- Au2CdZn in P4/mmm, no. 123: LDA density of states within about 0.2 eV of the Fermi energy 0.248 states/eV per atom, average vF 11.59 10⁵ m/s
- BaPt3Cu2 in P6/mmm, no. 191, +1.2% uniaxial strain along [0001]: r2SCAN density of states within about 0.2 eV of the Fermi energy 0.409 states/eV per atom, total energy per atom referenced to zero strain 1.149 meV atom⁻¹, longitudinal stress in uniaxial tension (+) or compression (−) 2.103 GPa
- InGa3PSb3 in Pmm2: TM density of states within about 0.2 eV of the Fermi energy 0.023 states/eV per atom
- NdIrSb in I41md, at 3 GPa: PBEsol density of states within about 0.2 eV of the Fermi energy 2.214 states/eV per atom, spin polarization near EF 80.18 %, largest local magnetic moment (spin contribution) 2.984 μB
- AgCuSn in I4/mmm, no. 139: PBEsol+D3(BJ) density of states within about 0.2 eV of the Fermi energy 0.298 states/eV per atom
- Ni7Ge in P-6m2, no. 187, +2.4% biaxial strain in the (0001) plane: PBEsol density of states within about 0.2 eV of the Fermi energy 1.592 states/eV per atom, spin polarization near EF -63.46 %, largest local magnetic moment (spin contribution) 0.599 μB, total energy per atom referenced to zero strain 14.01 meV atom⁻¹, direction-averaged in-plane stress σip (positive for tension) 8.183 GPa
- VNi7Ge2 in I4/mmm, no. 139, at 4 GPa: TASK density of states within about 0.2 eV of the Fermi energy 0.407 states/eV per atom
- TiSi2 in P6422: WC density of states within about 0.2 eV of the Fermi energy 0.419 states/eV per atom
- FePt4Zn in P4/mmm, no. 123, -3% biaxial strain in the (001) plane: AM05 density of states within about 0.2 eV of the Fermi energy 0.603 states/eV per atom, spin polarization near EF -14.51 %, largest local magnetic moment (spin contribution) 2.870 μB
- SnGe2C in P3m1, no. 156: rev-vdW-DF2 density of states within about 0.2 eV of the Fermi energy 0.339 states/eV per atom
- K2TaCl6 in Fm-3m, +1% biaxial strain in the (110) plane: LDA density of states within about 0.2 eV of the Fermi energy 0.949 states/eV per atom
- RuIn2 in Fddd, no. 70: PBEsol density of states within about 0.2 eV of the Fermi energy 0.124 states/eV per atom
- CrIn in Fd-3m, no. 227: r2SCAN density of states within about 0.2 eV of the Fermi energy 0.464 states/eV per atom, average vF 6.590 10⁵ m/s
- YMgAl4 in F-43m, no. 216: HSE06 density of states within about 0.2 eV of the Fermi energy 0.460 states/eV per atom
- Zr3Ir2RhAl3 in P-62m, no. 189: optB88-vdW density of states within about 0.2 eV of the Fermi energy 0.532 states/eV per atom
- NbSnPtTe6 in R3, no. 146, -2% biaxial strain in the (0001) plane: HISS density of states within about 0.2 eV of the Fermi energy 0.363 states/eV per atom
- ScRuZn5 in P4/mmm, no. 123: MN12-SX density of states within about 0.2 eV of the Fermi energy 0.396 states/eV per atom
- TiSn2Te6 in R-3: OFR2 density of states within about 0.2 eV of the Fermi energy 0.728 states/eV per atom
- WRu3 in Imm2, no. 44: r2SCAN density of states within about 0.2 eV of the Fermi energy 0.788 states/eV per atom, average vF 4.961 10⁵ m/s
- Al3Ga in Pm-3m, no. 221: vdW-DF3-opt1 (remark: doubtful) density of states within about 0.2 eV of the Fermi energy 0.394 states/eV per atom
- Rh8Cu in I4/mmm, no. 139, at 16 GPa: vdW-DF2 density of states within about 0.2 eV of the Fermi energy 1.860 states/eV per atom
- Lu3TlC in Pm-3m, no. 221: r2SCAN density of states within about 0.2 eV of the Fermi energy 0.081 states/eV per atom, polycrystalline shear modulus in the Voigt-Reuss-Hill approximation 81.96 GPa, polycrystalline Young's modulus (Hill) 190.9 GPa, C11 215.8 GPa, C12 34.32 GPa, C44 76.59 GPa
- HfPtSe4 in C2/m, no. 12: GAM density of states within about 0.2 eV of the Fermi energy 0.081 states/eV per atom
- Hf4VRuN4 in Cm, no. 8: v2-sregTM density of states within about 0.2 eV of the Fermi energy 0.475 states/eV per atom
- Cu3Ge in Pm-3m, no. 221, +2.25% shear strain between [001] and [110]: HSE06 density of states within about 0.2 eV of the Fermi energy 0.232 states/eV per atom, average vF 13.03 10⁵ m/s
- Pd2CuSn in P4/mmm, no. 123, at 2 GPa: LDA density of states within about 0.2 eV of the Fermi energy 0.401 states/eV per atom, average vF 6.780 10⁵ m/s
- ScPt2Cd in P4/mmm, no. 123: TM density of states within about 0.2 eV of the Fermi energy 0.277 states/eV per atom, average vF 7.734 10⁵ m/s
- CoGe in P6/mmm: LDA density of states within about 0.2 eV of the Fermi energy 0.442 states/eV per atom
- Hf2NbMo3 in R-3m, no. 166, +2% biaxial strain in the (0001) plane: PBEsol density of states within about 0.2 eV of the Fermi energy 0.604 states/eV per atom, total energy per atom referenced to zero strain 13.22 meV atom⁻¹, direction-averaged in-plane stress σip (positive for tension) 5.994 GPa
- RhAlCu2 in Pmm2, no. 25, -3% biaxial strain in the (001) plane: optPBE-vdW density of states within about 0.2 eV of the Fermi energy 0.425 states/eV per atom, total energy per atom referenced to zero strain 19.34 meV atom⁻¹, direction-averaged in-plane stress σip (positive for tension) -7.722 GPa
- La2V2B3 in C2/m, no. 12: vdW-DF density of states within about 0.2 eV of the Fermi energy 0.583 states/eV per atom
- Ca4NiPd3Zn2 in C2, no. 5: PBEsol density of states within about 0.2 eV of the Fermi energy 0.431 states/eV per atom, polycrystalline shear modulus in the Voigt-Reuss-Hill approximation 29.58 GPa, polycrystalline Young's modulus (Hill) 77.79 GPa, Poisson's ratio (Voigt–Reuss–Hill average) 0.315, polycrystalline longitudinal sound velocity 4.455 km s⁻¹, polycrystalline shear wave velocity 2.316 km s⁻¹